the reaction cyclo[CH2CH2CH2CH2CH]* → cyclo[CH2CH2CH2CHCH]* + H* on Rh(100) was studied in optB88-vdW//rev-vdW-DF2 (remark: not checked against measurements), where its reaction energy (each species adsorbed separately) equals -0.39 eV.

the reaction in which HF cleaves the B–O bond of the borosilicate glass model fragment B(OH)2-OSi(OH)3 in an aqueous medium (6 further explicit waters, etchant at 1 mol/L, associative path) was studied in PBE0-D3(BJ)/SMD//B3LYP-D4 (remark: this method missed its lab check; the change with temperature is unreliable), where its log10 of the Eyring rate per bond in s⁻¹ (80 °C, 1 mol/L of etchant) equals 4.6.

The ligand transfer F* + TiCl4 → Cl* + TiFCl3, which hands Cl to a top Zr atom (originally bonded to 5 F and 3 O; already with 2 Cl in place of as many F) on fluorine-terminated m-ZrO2(-111) with a F surface density of 18.0 nm⁻² (1.33 nm² cell) was studied in r2SCAN+rVV10 (remark: not checked against measurements; other bonds change too; the starting surface has a lower form; the surface is metastable, as it has a lower form), where its adsorption energy before reaction (negative if bound) equals -1.13 eV.

A Si–C defect pair (Si_Hf–C_O) in ferroelectric orthorhombic hafnium oxide (charge -1, spin 1/2, on the O site with 4 Hf at a mean 2.18 Å, about C1 symmetry, nucleus: O with 1 Si at 1.69 Å and 2 Hf at 2.07 to 2.24 Å, 2.64 Å from the atom with the most spin) was studied in HSE (remark: this charge is never the stable one; the electron may be partly the host's own), where its net p spin on the atom (in its PAW sphere) equals 0.022 electrons.